Calculations on the reaction N-H* + InMe3 → N-InMe2* + CH4 (first ligand exchange) on α-cristobalite SiO2(101) with 4.9 NH2 per nm² (1.63 nm² cell) with HSE06-D3(BJ)//r2SCAN+rVV10 with a ωB97M-V cluster correction (remark: r2SCAN+rVV10 missed its lab check on barriers; the surface is metastable, as it has a lower form) yield a forward barrier from the adsorbed state of 1.52 eV, a ΔE_TS (vs. separated reactants) of 0.34 eV and an activation barrier for the reverse reaction, starting from the adsorbed products of 1.72 eV.

Calculations on the etch step (*O)(*Si)(*SiCl)SiCl + HCl(g) → (*Si)(*SiCl)SiCl2···*OH (HCl adding across the Si-O back bond; O inserted in one of its back bonds) on Si(100)-(2×1):Cl with one Cl per dimer atom (1.18 nm² cell) with HSE06-D3(BJ)//r2SCAN+rVV10 (remark: r2SCAN+rVV10 missed its lab check on barriers) yield a forward barrier from the adsorbed state of 1.30 eV, a ΔE_TS vs. isolated reactants of 1.13 eV, an E_a,rev of 0.04 eV and a ΔE‡_overall (maximum of E_j − E_i with state j after state i) of 1.30 eV.

Calculations on the reaction O-H* + HfCl4 → O-HfCl3* + HCl on O-covered TiN(111) (1 ML O in the sites the next N layer would occupy), 1/3 of the O carrying H (0.93 nm² cell) with rev-vdW-DF2//r2SCAN+rVV10 (remark: r2SCAN+rVV10 missed its lab check on barriers; a higher saddle may lie on the way; includes a surface proton's move; other bonds change too) yield an activation energy E_a referenced to the adsorbed state of 0.25 eV.

With rev-vdW-DF2//r2SCAN+rVV10, we obtain for the reaction N-H* + N-Hf(NH2)3* → (N)2Hf(NH2)2* + NH3 (condensation; following N-H* + HfCl4 → N-HfCl3* + HCl and then N-HfCl3* + NH3 → N-HfCl2(NH2)* + HCl and then N-HfCl2(NH2)* + NH3 → N-HfCl(NH2)2* + HCl and then N-HfCl(NH2)2* + NH3 → N-Hf(NH2)3* + HCl; the grafted Hf is bonded to one N and two NH2 of the surface) on β-Si3N4(0001) with 6.0 NH2 and 6.0 NH per nm² (1.50 nm² cell) (remark: not checked against measurements) an activation energy E_a of 0.28 eV, an E_a,rev (from adsorbed products) of 0.68 eV and an effective energy barrier including the desorption step (largest climb from any state to any later state) of 0.33 eV.

With optB88-vdW//r2SCAN+rVV10, we obtain for the reaction hexyne → C6H9* + H* (by C-H scission; hexyne = 3-hexyne) on clean Pt(111) (1.07 nm² cell) (remark: r2SCAN+rVV10 missed its lab check on barriers; its electronic state is in doubt) an activation energy E_a referenced to the adsorbed state of 1.02 eV and a saddle-point energy relative to the isolated reactants of -1.77 eV.

With r2SCAN+rVV10, we obtain for the reaction SiH4(g) → SiH3* + H* (dissociative adsorption; SiH3 goes to the N atom and H to the In atom) at two bonded surface atoms (bare In and bare N) on clean InN(10-10) surface (1.61 nm² cell) (remark: this method missed its lab check on barriers) an E_a (relative to the adsorbed state) of 0.20 eV, an energy of the transition state above the separated reactants of -0.27 eV, an E_a,rev of 2.37 eV and an overall barrier height, largest energy difference between any state and a later, higher one of 0.20 eV.

With ωB97M-V//r2SCAN+rVV10, we obtain for the reaction Si-H* + aniline → Si-NHPh* + H2 on H-covered Si0.5Ge0.5(100)-(2×1) in which both atoms of every dimer carry one H each (1.22 nm² cell) (remark: r2SCAN+rVV10 missed its lab check on barriers; one random arrangement of the alloy) an activation energy E_a referenced to the adsorbed state of 1.82 eV and a saddle-point energy relative to the isolated reactants of 1.33 eV.

With rev-vdW-DF2//r2SCAN+rVV10, we obtain for the reaction Ru(chd)(CO)3 → Ru(chd)(CO)2* + CO* (Ru(chd)(CO)3 = tricarbonyl(1,3-cyclohexadiene)ruthenium) on clean Ru(0001) (1.01 nm² cell) (remark: r2SCAN+rVV10 missed its lab check on barriers) an activation energy E_a referenced to the adsorbed state of 0.14 eV and a saddle-point energy relative to the isolated reactants of -3.44 eV.